Calculated properties

compound & space group & functional & result \\
\hline
GaIr$_5$W$_4$ & P4/mmm, #123 & r²SCAN & interband ε2 (3 eV) 24; interband ε2 (5 eV) 15 \\
Br$_4$CsOW & C2, #5 & HSE & calculated band gap 1.77 eV \\
Au$_2$Ge$_2$Nd & I4/mmm, #139 & r²SCAN & permittivity at 633 nm (ε1) 1.1; permittivity at 633 nm (ε2) 17 \\
AsCl$_6$KSr & P312, #149 & HSE & calculated least direct gap 4.53 eV; calculated band gap with spin-orbit coupling 4.35 eV; calculated least direct gap with spin-orbit coupling 4.42 eV \\
CaAsO2Cl & P21/m & r²SCAN shifted to the HSE06 gap & refractive index at 589 nm (at 26° from a) 1.81; refractive index at 589 nm (at 11° from c) 1.91; refractive index at 589 nm (along b) 1.99 \\
Ba$_2$S$_6$U & P4$_2$/nmc, #137 & HSE & calculated band gap 1.86 eV \\
Ag$_3$F$_6$Ru & P2$_1$/c, #14 & r²SCAN & net magnetic moment 0.10 μB/atom \\
In$_2$Pd$_2$Y & P4/nmm, #129 & r²SCAN & nearest neighbours (Pd–In) 2.62 Å; nearest neighbours (Y–Pd) 3.13 Å \\
FeRh$_9$Zn$_2$ & P4/mmm, #123 & r²SCAN & mean Bader charge (Fe) 0.80 e; mean Bader charge (Rh) -0.21 e; mean Bader charge (Zn) 0.54 e \\
K$_3$NaO$_8$S$_2$ & P-3m1, #164 & r²SCAN & gap slope with pressure 165 meV/GPa; calculated gap slope with log volume -6.32 eV; calculated least direct gap slope with log volume -5.92 eV; hydrostatic bulk modulus 38.2 GPa \\
Ca$_2$PtRh$_4$Sb$_3$ & P-4m2, #115 & r²SCAN & mean Bader basin volume (Ca) 14.0 Å³; mean Bader basin volume (Rh) 21.2 Å³; mean Bader basin volume (Pt) 22.3 Å³; mean Bader basin volume (Sb) 22.8 Å³ \\
Ca$_2$GePt$_3$ & R-3m, #166 & r²SCAN & formation energy -1.00 eV/atom \\
As$_2$Sr & Imma, #74 & HSE & calculated band gap 0.00 eV \\
Cu$_3$GaPt$_4$ & I4/mmm, #139 & r²SCAN & interband ε2 (0.5 eV) 81; interband ε2 (0.75 eV) 42; interband ε2 (1 eV) 30; interband ε2 (1.25 eV) 22; interband ε2 (1.5 eV) 17; interband ε2 (2 eV) 18 \\
BeCdSe$_2$ & Pmn2$_1$, #31 & r²SCAN & distance to the next valence band 0.35 eV \\
Cs5As2Br2 & Cmce & HSE & calculated band gap 0.71 eV \\